Formula; Space group; System; Method; Cell volume per atom [Å³/atom]
orthorhombic Zr₄₀Si₁₀N₂₁; #38; spin-unpolarized; DFT (r2SCAN); 15
HfTi5C5; C2/m; -; DFT-PBEsol; 11